r²SCAN+rVV10 gives a C atom (in CH3; bonded to 3 H, and to Si of the surface) of reacted ZnMe2 (split into CH3Zn (on Co) and CH3 (on Si)) on CoSi2(111) without adsorbates, its outer trilayer consisting of one Co plane between two Si planes (coverage 0.91 per nm²) (remark: other products may be lower) a bond length C-H of 1.09 Å, a bond length C-Si (to the surface) of 1.89 Å and a height above the adsorbate-free surface's top heavy atom of 1.9 Å.
rev-vdW-DF2 predicts that H adatom on Ir(111) precovered with 3.9 CH per nm² (1.03 nm² cell) (remark: this method missed its lab check on clean surfaces) has a formation energy (against H2(g)) of -0.44 eV and a change in adsorption energy from the clean surface (positive if weaker) of 0.06 eV.